Computed values

Compound & Space group & Theory & Lightness (L*) & CIE 1976 a* coordinate & CIE b* & CIELAB chroma \\
\hline
TiVB4 & #191 & r2SCAN meta-GGA & 77 & -1 & 1 & 1 \\
WMo4Al & #12 & r2SCAN meta-GGA & 81 & -1 & 1 & 1 \\
SrSb & #194 & r2SCAN+rVV10 & 69 & -6 & -2 & 6 \\
La2NiGa3 & Cm & r2SCAN meta-GGA & 78 & 0.00 & -1 & 1 \\
Ca3Au2Al7 & #166 & r2SCAN meta-GGA & 81 & 2 & 1 & 2 \\
HfAg2 & #139 & r2SCAN meta-GGA & 78 & 0.00 & 2 & 2 \\
ZrTi2Pd8 & #12 & r2SCAN meta-GGA & 78 & 1 & 1 & 1 \\
V5Mo & #164 & r2SCAN meta-GGA & 79 & 0.00 & 1 & 1 \\
Co3Ni2 & #123 & r2SCAN meta-GGA & 83 & 1 & 0.00 & 1 \\
Sr2Rh3CuSn4 & #115 & r2SCAN meta-GGA & 79 & 2 & 9 & 10 \\
SrZn2 & #74 & r2SCAN meta-GGA & 84 & -1 & 1 & 1 \\
Hf2ZnN & #166 & r2SCAN meta-GGA & 79 & -2 & 2 & 3 \\
MnFeIrAl & #216 & r2SCAN meta-GGA & 76 & 3 & -3 & 4 \\
Hf2IrPd & #12 & r2SCAN meta-GGA & 76 & -1 & 4 & 4 \\
YSc3Pt4 & #123 & r2SCAN meta-GGA & 77 & -5 & 33 & 33 \\
TaRhPt & #44 & r2SCAN meta-GGA & 77 & 2 & -3 & 4 \\
CaYIn6 & #123 & r2SCAN meta-GGA & 91 & 0.00 & 3 & 3 \\
Cu3Se2 & #160 & r2SCAN meta-GGA & 54 & -10 & 0.00 & 10 \\
Rh2Cu & #164 & r2SCAN meta-GGA & 89 & 0.00 & 4 & 4 \\
Y2PdSn & #11 & r2SCAN meta-GGA & 77 & -1 & 13 & 13 \\
Ca3Ag4Zn2 & #12 & r2SCAN meta-GGA & 89 & -2 & 0.00 & 2 \\
V5Ga4 & #139 & r2SCAN meta-GGA & 79 & -1 & 2 & 2 \\
Zn7Al3 & #12 & r2SCAN meta-GGA & 90 & 9 & -3 & 9 \\
Ca2RhPtSn4 & #38 & r2SCAN meta-GGA & 76 & -1 & 0.00 & 1 \\
Ta4SnB3 & P63/mmc & r2SCAN meta-GGA & 75 & -3 & 0.00 & 3 \\
Sr2MnO3Br & #129 & r2SCAN+U+rVV10 & 39 & 1 & 3 & 3 \\
Sr4CaMg5 & P4/mmm & r2SCAN meta-GGA & 82 & -5 & 1 & 5 \\
NbRh3Sn2 & #74 & r2SCAN meta-GGA & 78 & 1 & 0.00 & 1 \\
Sr5YSe6 & C2/m & r2SCAN+rVV10 & 41 & -1 & -9 & 9 \\
CeYS2F2 & #99 & r2SCAN meta-GGA & 51 & 0.00 & -4 & 4 \\
Ba2Ni2Ga3 & C2/m & r2SCAN meta-GGA & 76 & -3 & 5 & 6 \\
RuRh2Pd & #166 & r2SCAN meta-GGA & 91 & 0.00 & 3 & 3 \\